Computed values

Calculations on CaAg6Sn2 (P4/mmm) with DFT (r2SCAN) yield an energy of formation of -0.14 eV/atom.